| Compound | Case | Method | Remark | ¹⁷⁷Hf principal hyperfine coupling constant (smallest in magnitude) [MHz] | ¹⁷⁷Hf HFC principal value Aii (second largest in magnitude) [MHz] | Hafnium-177 hyperfine interaction tensor eigenvalue farthest from zero [MHz] |
|---|---|---|---|---|---|---|
| monoclinic hafnia | La–C complex (La_Hf–C_O), charge +2, spin 1/2, on the O site with 3 Hf at a mean 2.08 Å, about C1 symmetry, nucleus: Hf with 7 O at 2.04 to 2.26 Å and 1 C at 2.47 Å, 2.47 Å from the atom with the most spin | HSE06 | the isotropic part lacks core polarization | -6.93 | -11.4 | -12.8 |